compound; symmetry; system; theory; remark; surface energy [J/m2]
orthorhombic Ba₅SSe₄; #71; (100) surface plane, 4.6 Å film; MACE-MPA-0 (machine-learned potential); -; 0.43
rhombohedral Sc₂Pd₃Sn₂; #160; (112̄0) surface plane, 4.5 Å film; PET-OMat-S (machine-learned potential); -; 1.04
tetragonal TiRh₅Zn₂; #139; (100) surface plane, 7.8 Å film; HSE12; doubtful: it includes the strain energy of another functional's geometry; 2.24
hexagonal Hf₃Co₂Zn₃; #189; (101̄0) surface plane, 5.8 Å film; MACE-MPA-0 (machine-learned potential); -; 2.13
rhombohedral Nb₃C₂; #167; (0001) surface plane, 12.5 Å film; r2SCAN+SOC; -; 3.34
hexagonal CaVB₄; #191; (112̄0) surface plane, 6.1 Å film; r2SCAN meta-GGA; -; 2.32
tetragonal SrBe₂PAs; #107; (100) surface plane, 5.6 Å film; HSE03; doubtful: it includes the strain energy of another functional's geometry; 1.06
monoclinic Mg₄Pt₂Ga₃; #12; (001) surface plane, 10.9 Å film; MACE-MPA-0 (machine-learned potential); -; 0.80
rhombohedral TiCoAl₂; #160; (112̄0) surface plane, 8.5 Å film; EAM (force field); -; 1.32
monoclinic Pd₅Se; #12; (100) surface plane, 11.5 Å film; r2SCAN+SOC; -; 1.09
orthorhombic VCoGe; #62; (100) surface plane, 6.0 Å film; HSE06 hybrid DFT; doubtful: it includes the strain energy of another functional's geometry; 1.88
rhombohedral TiTaNb₂C₃; #160; (112̄0) surface plane, 6.2 Å film; r2SCAN meta-GGA; -; 3.40
hexagonal Y₃Pt₂AgIn₃; #189; (101̄0) surface plane, 13.3 Å film; DFT (PBEsol); -; 1.48
Rb4OBr2; I4/mmm; (001) surface, 8.5 Å film; MACE-MPA-0 (machine-learned potential); -; 0.12
tetragonal YbCr₂Si₂; #139; (100) surface plane, 3.7 Å film; DFT (PBEsol); -; 2.10
monoclinic In₅S₇; #12; (110) surface plane, 3.6 Å film; r2SCAN+SOC; doubtful: it includes the strain energy of another functional's geometry; 0.36
LaYGeSe; R3m; (11-20) surface, 6.3 Å film; DFT (PBEsol); -; 1.26
orthorhombic Cs₂PdTe₂; #71; (010) surface plane, 12.3 Å film; SevenNet-0 (machine-learned potential); -; 0.17
trigonal Ir₅Pd; #164; (101̄0) surface plane, 7.0 Å film; DFT (PBEsol); -; 2.99
Rb2TeO2F4; I4/m; (101) surface, 20.4 Å film; r2SCAN meta-GGA; -; 0.12
rhombohedral Ti₃Mo₃Al₂; #155; (101̄0) surface plane, 10.2 Å film; r2SCAN meta-GGA; -; 2.32
rhombohedral BaCa₂Zn₂Ga₂; #166; (112̄0) surface plane, 9.1 Å film; PET-MAD-S 1.6 (machine-learned potential); -; 0.80
orthorhombic TaIr; #51; (001) surface plane, 14.4 Å film; r2SCAN meta-GGA; -; 2.59
VWMoRu; F-43m; (110) surface, 10.8 Å film; SevenNet-l3i5 (machine-learned potential); -; 2.29